DFT results

At the DFT-r2SCAN level, a (100)-oriented tetragonal Ru2NiCuAl4 surface (space group I4mm) (t_film = 8.0 Å) shows a mean distance to the nearest neighbour of 2.493 Å, a distance between the film's outermost nuclei of 6.273 Å and a shortest distance between two atoms of 2.409 Å.
At the WC level, hexagonal SrAuAs (space group P-6m2) shows a density of states within about 0.2 eV of the Fermi level of 0.095 states/eV per atom.